Calculated properties

Crystal; Symmetry; Functional; Result
Ti6C2O2N; C2/m, No. 12; r²SCAN; DOS at the Fermi level 0.47 per eV per atom
BaPdIn4; Cmcm, No. 63; r²SCAN; "electric field gradient (EFG) Vzz at barium nuclei 6.19 ×10²¹ V/m²; asymmetry parameter of the electric field gradient at Ba 0.52; absolute value of the nuclear quadrupole coupling constant of barium 35.3 MHz; maximum barium nuclear quadrupole resonance (NQR) frequency 18.4 MHz"
TiNb2Pd; P4mm, No. 99; r²SCAN; "reflectance (λ = 450 nm) 55 %; reflectance (λ = 550 nm) 64 %; reflectance (λ = 633 nm) 67 %; reflectance (λ = 650 nm) 67 %"
MgZnGa3; P21/m; r²SCAN; "reflectance (λ = 450 nm) 82 %; reflectance (λ = 550 nm) 82 %; reflectance (λ = 633 nm) 82 %; reflectance (λ = 650 nm) 82 %"